DFT results

We ran DFT (LDA) on Pb<sub>5</sub>SnS<sub>5</sub>Te (space group P3m1) (remark: doubtful: it includes the strain energy of another functional's geometry) and found that its formation energy from the elements is -0.47 eV atom⁻¹.
We ran rev-vdW-DF2 on SnSiTe<sub>3</sub> (space group P-31m) ((0001) in-plane biaxial strain of -1.5%) and found that its volume is 30.7 Å³ per atom.
When Ba<sub>3</sub>Ni<sub>2</sub>O<sub>6</sub> (space group I4/mmm) ((100) in-plane biaxial strain of -1.6%) is calculated with DFT (PBEsol), the net magnetic moment μ is 0.12 μB/atom.
When CdZnTiSe<sub>4</sub> (space group I-4) is calculated with DFT (PBEsol), the hole effective mass (harmonic mean over directions) is 0.698 mₑ.
We ran DFT (PBEsol) on Y<sub>4</sub>Ag<sub>3</sub>Zn (space group P4/mmm) and found that its formation energy from the elements is -0.35 eV atom⁻¹.
When CsNaPdSi2 (space group P-6m2) is calculated with DFT (PBEsol), the D<sub>calc</sub> is 2.964 g/cm³, the average nearest-neighbor distance is 2.619 angstrom, the length of lattice vector a is 5.545 angstrom, the lattice constant c is 6.701 angstrom and the ⟨d<sub>NN</sub>⟩ (Na site, 6-fold coordination) is 3.372 angstrom.
We ran HSE06+D3 on In4Ga2Se5S (space group P3m1) (+2.4% uniaxial strain along [1-100]) and found that its calculated band gap E<sub>g</sub> is 1.16 eV.
We ran PET-MAD-S 1.6 (machine-learned potential) on CaSiF₆ (space group R3̄) and found that its K<sub>0</sub> is 14 GPa.
We ran DFT (LDA) on Ti2MnCoSb2 (space group R3m) and found that its density of electronic states g(E) within roughly 0.2 eV on either side of the Fermi level is 0.932 states/eV per atom, its spin polarization ratio near the Fermi energy is -71.11 % and its highest spin moment of any atom is 1.708 μB.
When Mg2Ru2O7 (space group Fd-3m) is calculated with DFT (r2SCAN), the volume is 10.9 Å³ per atom.
When SnGe<sub>2</sub>STe<sub>2</sub> (space group P-3m1) is calculated with hybrid DFT (HSE06), the calculated band gap E<sub>g</sub> is 0.00 eV.
When CuMoO<sub>4</sub> (space group Cmcm) (uniaxial strain ∥ [100]: +2.4%, transverse dimensions constant) is calculated with HSE03, the calculated band gap E<sub>g</sub> is 3.13 eV.
We ran DFT (PBEsol) on V<sub>2</sub>TaNbO<sub>8</sub> (space group Pnc2) (under 12 GPa) and found that its net magnetic moment μ is 0.32 μB/atom.
We ran hybrid DFT (HSE06) on ZnSiO<sub>3</sub> (space group R-3c) and found that its calculated band gap E<sub>g</sub> is 5.79 eV.
We ran DFT (PBEsol) on GaAl6NAs6 (space group Cm) (-1.2% uniaxial strain along [100]) and found that its hole effective mass (harmonic mean over directions) is 0.369 mₑ, its E<sub>strain</sub> is 0.630 meV atom⁻¹ and its uniaxial stress σ (positive in tension) is -0.800 GPa.
We ran hybrid DFT (HSE06) on Ba<sub>2</sub>CaUO<sub>6</sub> (space group Fm-3m) and found that its calculated direct gap E<sub>g</sub>,dir is 4.242 eV and its hole effective mass (harmonic mean over directions) is 1.773 mₑ.
When Cs<sub>3</sub>Na<sub>3</sub>P<sub>2</sub> (space group P3m1) is calculated with hybrid DFT (HSE06), the formation energy from the elements is -0.24 eV atom⁻¹.
We ran DFT (r2SCAN) on Fe7Ni (space group I4/mmm) and found that its K<sub>0</sub> is 187 GPa.
We ran hybrid DFT (HSE06) on Ba<sub>3</sub>SrTa<sub>2</sub>O<sub>9</sub> (space group P6<sub>3</sub>/m) ((0001) in-plane biaxial strain of +0.8%) and found that its calculated band gap E<sub>g</sub> is 5.71 eV.
We ran MACE-MPA-0 (machine-learned potential) on Fe<sub>3</sub>InSn<sub>2</sub> (space group P6/mmm) (remark: not the ground state) and found that its G<sub>Hill</sub> is 45.21 GPa, its modulus of elasticity (Hill average) is 116.6 GPa, its stiffness matrix element C11 is 160.9 GPa, its stiffness matrix element C12 is 79.34 GPa, its stiffness matrix element C13 is 45.16 GPa and its stiffness matrix element C33 is 171.5 GPa.
We ran DFT (r2SCAN) on CdPbAs<sub>2</sub> (space group I-42d) and found that its stiffness matrix element C44 is 28.85 GPa, its Poisson's ratio (Hill) is 0.313, its polycrystalline longitudinal elastic wave velocity v<sub>l</sub> is 3.436 km s⁻¹, its isotropic aggregate V<sub>S</sub> is 1.794 km s⁻¹ and its θ<sub>D</sub>^el is 192.3 K.
When HfOS (space group P2<sub>1</sub>3) ([001] axis strained uniaxially by +3%) is calculated with HSE06@PBE, the calculated direct gap E<sub>g</sub>,dir is 4.743 eV.
When Fe<sub>5</sub>CoPd<sub>2</sub>Ni<sub>2</sub> (space group P4/mmm) ((001) in-plane biaxial strain of +1%) is calculated with DFT (r2SCAN), the volume is 12.4 Å³ per atom.
We ran vdW-DF2 on Ag<sub>2</sub>O (space group R-3m) ((0001) in-plane biaxial strain of +3.6%) and found that its density of electronic states g(E) within roughly 0.2 eV on either side of the Fermi level is 0.711 states/eV per atom, its E<sub>strain</sub> is 4.509 meV atom⁻¹ and its average in-plane stress (tensile positive) is 1.387 GPa.